We ran B2GP-PLYP-D3(BJ)//ωB97X-D3(BJ) on the gas-phase dissociative ionization e⁻ + Pt(CO)2(CNMe) → Pt(CO)2⁺ + CNMe + 2 e⁻ (CNMe: methyl isocyanide) (remark: not checked against measurements) and found that its thermochemical reaction threshold ΔE(0 K) is 10.43 eV.
When a Si dangling bond (backed by three Si, a centre of the Pb family) near the interface of Si2N2O on Si(001) (0.8 Å into the Si from interface 1, total charge 0, reaction: Si-H + H′2 → Si-H′ + HH′) is calculated with HISS (remark: one path at one site in one model; the same calculation in HSE06 missed its lab check), the energy of the initial state with respect to a lone neutral passivated site and a free H₂ molecule is 0.56 eV, the TS energy vs. isolated neutral passivated site + H₂(g) is 3.18 eV and the energy of the reaction end point, taking the isolated charge-neutral passivated site plus H₂(g) as zero is 0.44 eV.